Computed values

Formula	Space group	System	Functional	Result
CaV0.25Ti0.75O3	Pnma	random alloy	r²SCAN+U	volume 11.1 Å³/atom
Y6P2Se3S	C2/m, no. 12	(001) face, terminated by half a layer of S, with Y beneath	r²SCAN	surface energy γ 1.08 J m-2
CdSnSCl2	Cmcm, no. 63	-	r²SCAN+rVV10	electron affinity of the monolayer 3.02 eV; layer height h from lowest to highest nucleus 4.85 Å; bulk interlayer spacing 6.48 Å; shortest interlayer contact distance d_min 3.46 Å
GdY15O24	C2	-	r²SCAN	net magnetization 0.17 μ_B/atom